Within PBE+U, La2ScFeO6 (R-3) (at 20 GPa) is found to have a largest spin moment on one atom of 3.830 μB. Within PBE, NiFeP<sub>4</sub> (P4/mmm) is found to have a largest spin moment on one atom of 0.000 μB.